Simulation summary

compound; symmetry; system; method; remark; migration barrier for diffusion within the (100) plane (without zero-point energy) [eV]; migration barrier for diffusion within the (100) plane (with zero-point energy from r2SCAN) [eV]
Mo1 N1; Pnma; Fᵢ diffusion; RPBE on rescaled r²SCAN geometries; "not checked against measurements; the small cell strains the saddle, raising its energy"; 1.95; 1.93